First-principles data

## CsNdZnTe3 [Cmcm]
r2SCAN+rVV10 results
ρ_calc: 5.42 g/cm3
formation energy ΔE_cp relative to the most competing phases: -7 meV/atom
lab value: density = 5.45 g/cm³ (orthorhombic, 153 K, calculated from X-ray cell)